Computed values

crystal, system, theory, remark, initial-state ΔBE(Ga 1s) vs. the Ga mean in the defect-free film [eV], initial-state Ga 1s core-level binding energy shift relative to the same atom in the defect-free structure [eV]
"InGaZnO₄ (amorphous, low density, 5.53 g/cm³)", "Ga atom (bonded to 4 O; to 5 O without the defect; 2.42 Å from the defect) at an O vacancy (charge +2; the missing O was bonded to 3 Ga and 1 Zn; nearest metals Ga at 2.1 Å, Zn at 2.3 Å, Ga at 2.4 Å, Ga at 2.4 Å and Ga at 3.1 Å)", r2SCAN meta-GGA, "not checked against measurements; a learned potential made the glass; without the cell's charged background, about 0.2 eV higher per unit of positive charge; with the core hole its sign may differ", 0.45, 0.37